Formula	System	Theory	Remark	Hole capture barrier from Marcus theory (initial charge state -1) [eV]
4H-SiC	(Mg(Si)–Mg(Si)) defect complex, hk configuration on the Si sublattice, M = 2 μB (q = 0) and 3 μB (q = -1), metastable geometry in the -1 charge state	DD-r2SCAN	the spin is unsure; may be a broken-symmetry spin state; such barriers missed their lab check, and real ones can be far lower	0.24